{"formula": "RbSb2S4", "sg": "P-1", "xc": "PET-MAD-S 1.6+D3(BJ) (machine-learned potential)", "remark": "doubtful: it relaxed to a cell whose proportions differ from the given one's by over 8%", "ΔE_f [eV per atom]": -0.71}
{"formula": "AgAu2Pt3", "sg": "Amm2", "xc": "PET-OMAD-S (machine-learned potential)", "ΔE_f [eV per atom]": 0.03}